Calculated properties

Within r2SCAN meta-GGA, YCu2Sn2 (P21/m) is found to have a number of electrons in occupied 4d states per Y atom of 2.1, a DOS-weighted average of E − EF over occupied Y 4d states of -2.34 eV, a number of electrons in occupied 3d states per Cu atom of 9.7, a DOS-weighted average of E − EF over occupied Cu 3d states of -3.53 eV, a number of electrons in occupied 5s states per Sn atom of 1.4 and a DOS-weighted average of E − EF over occupied Sn 5s states of -7.83 eV.
Within r2SCAN meta-GGA, Ag3AmF7 (Cm) is found to have a number of electrons in occupied 2p states per F atom of 5.6 and a centroid of the occupied F 2p PDOS (E_VBM = 0) of -4.11 eV.
ordered Hf1.5Zr0.5Pd (P4mm) was studied in r2SCAN meta-GGA, where its number of electrons in occupied 5d states per Hf atom equals 3.0, its DOS-weighted average of E − EF over occupied Hf 5d states equals -1.87 eV, its number of electrons in occupied 4d states per Zr atom equals 3.1, its DOS-weighted average of E − EF over occupied Zr 4d states equals -1.69 eV, its number of electrons in occupied 4d states per Pd atom equals 9.2 and its DOS-weighted average of E − EF over occupied Pd 4d states equals -3.90 eV.
Within r2SCAN meta-GGA, ordered ZnGa2.25Al2.75 (Cmmm) is found to have a number of electrons in occupied 3d states per Zn atom of 9.9, a DOS-weighted average of E − EF over occupied Zn 3d states of -8.05 eV, a number of electrons in occupied 4s states per Ga atom of 1.2, a DOS-weighted average of E − EF over occupied Ga 4s states of -5.95 eV, a number of electrons in occupied 4p states per Ga atom of 2.2 and a DOS-weighted average of E − EF over occupied Ga 4p states of -4.28 eV.
Within r2SCAN meta-GGA, Sc2Ni3Rh (R-3m) is found to have a number of electrons in occupied 3d states per Sc atom of 1.9, a DOS-weighted average of E − EF over occupied Sc 3d states of -2.35 eV, a number of electrons in occupied 3d states per Ni atom of 8.8, a DOS-weighted average of E − EF over occupied Ni 3d states of -1.98 eV, a number of electrons in occupied 4d states per Rh atom of 8.4 and a DOS-weighted average of E − EF over occupied Rh 4d states of -3.00 eV.
Within r2SCAN meta-GGA, La2Am (R-3m) is found to have a number of electrons in occupied 5f states per Am atom of 6.7 and a DOS-weighted average of E − EF over occupied Am 5f states of -0.96 eV.
Ra2Lu(BO3)2Cl (P21/m) was studied in r2SCAN meta-GGA, where its number of electrons in occupied 5d states per Lu atom equals 1.2, its centroid of the occupied Lu 5d PDOS (E_VBM = 0) equals -3.31 eV, its number of electrons in occupied 4f states per Lu atom equals 14, its centroid of the occupied Lu 4f PDOS (E_VBM = 0) equals -1.80 eV, its number of electrons in occupied 2p states per B atom equals 1.1 and its centroid of the occupied B 2p PDOS (E_VBM = 0) equals -4.08 eV.
Sr2P (Cmce) was studied in r2SCAN+rVV10, where its number of electrons in occupied 3p states per P atom equals 5.0 and its DOS-weighted average of E − EF over occupied P 3p states equals -1.89 eV.